DFT-PBEsol gives MgO2 (space group Pa-3) (-0.5% biaxial strain in the (001) plane) (remark: without LO-TO splitting) a maximum zone-center phonon frequency (no LO-TO splitting) of 910 cm⁻¹. HISS predicts that AgNCO (space group P21/m) (+2% biaxial strain in the (001) plane) has a calculated minimum direct band gap of 5.300 eV.